First-principles data

formula & symmetry & method & result \\
\hline
monoclinic C$_{3}$H$_{2}$K$_{2}$O$_{5}$ & P2$_{1}$/c & r²SCAN+rVV10 & average Bader charge of K 0.88 e; average Bader charge of H 0.32 e; average Bader charge of C 1.33 e; average Bader charge of O -1.28 e \\
HfPt6Ga & P4/mmm & DFT-r2SCAN & nearest-neighbour bond length d(Pt–Ga) 2.78 Å; nearest-neighbour Pt–Pt distance 2.78 Å; nearest-neighbour bond length d(Hf–Pt) 2.81 Å \\
triclinic C$_{10}$H$_{11}$N$_{3}$O$_{3}$ & P$\bar{1}$ & r²SCAN+rVV10 & formation energy relative to the convex hull 336 meV atom⁻¹; cohesive energy of the solid 4.79 eV/atom; volumetric mass density 1.52 g/cm3 \\
hexagonal As1 Ba3 Bi2 Na3 & P$\bar{6}$2m & r²SCAN+rVV10 & electron effective mass m* 0.19 mₑ \\
monoclinic Bi3 Mn2 O7 & P2$_{1}$ & r²SCAN+U & O 2p PDOS per atom integrated over occupied states 5.0; occupied O 2p band center relative to the valence band maximum -3.15 eV \\
monoclinic Ba3 Li4 Sn8 & C2/m & DFT-r2SCAN & formation energy -0.6 eV/atom \\
Mo3Cr3B4 & Amm2 & DFT-r2SCAN & plasma frequency 2.85 eV; v$_{F}$,rms 2.61 ×10⁵ m/s; ρ$_{0λ}$ product 17.4 ×10⁻¹⁶ Ω m²; smallest intraband plasma frequency 2.54 eV; highest plasma frequency ω$_{p}$ in any direction 3.02 eV; product of bulk resistivity and mean free path (ρ$_{0λ}$) along the optimal axis 14.8 ×10⁻¹⁶ Ω m² \\
monoclinic Cr1 Fe1 O5 Y1 & P2$_{1}$/c & r²SCAN+U & effective mass of holes at 4° to the ab-plane normal 0.64 mₑ; m$_{h}$ at 4° to [100] 2.5 mₑ; m*$_{h}$,b 4.4 mₑ \\